At the rev-vdW-DF2 level, the band of the O-H stretch of hydrogen-bonded OH bonded to Si (one mode per cell) at the reacting site after the step O-MoOCl3* + H2O → O-MoOCl2(OH)* + HCl (earlier: MoOCl4 binds at O-H and loses Cl as HCl) on OH-terminated α-cristobalite SiO2(101) with 4.9 single Si-OH groups per nm² (A_cell = 1.6 nm²) (remark: not checked against measurements; the product may have lower forms) shows an out-of-plane IR intensity per cell of 270 km/mol.